Simulation summary

compound	case	method	remark	transition-state energy relative to the gas-phase reactant [eV]
CH3CH2I* → CH2CH2I* + H* on Ru(0001) precovered with 1.3 hfac nm⁻²	1.59 nm² cell, hfac: hexafluoroacetylacetonate	RPBE//rev-vdW-DF2	any barrier to entering the layer is left out; a reactant or product has no intact minimum; further bonds break past the saddle	-0.33